| compound | space group | case | functional | remark | result |
|---|---|---|---|---|---|
| zinc-blende ZnS | F-43m | interstitial K, in the growth that favours it most, with chemical potentials relative to the elements of -1.24 eV for K | r2SCAN with HSE06 band edges | a lower state may be missing; not checked against measurements | E<sub>form</sub> at the VBM (q = +1) 1.79 eV; formation energy for E<sub>F</sub> in the middle of the band gap 3.48 eV |
| Al<sub>3</sub>InP<sub>4</sub> | P-43m | Ti replacing Al (Ti<sub>Al</sub>), an ordered alloy, in the growth that favours it most, with chemical potentials relative to the elements of -2.63 eV for Ti and -1.47 eV for Al | r2SCAN with HSE06 band edges | not checked against measurements | E<sub>form</sub> at the VBM (q = +1) 0.68 eV; E<sub>form</sub> at the VBM (q = 0) 1.83 eV; E<sub>form</sub> at the VBM (q = -1) 3.90 eV; formation energy for E<sub>F</sub> in the middle of the band gap 1.83 eV |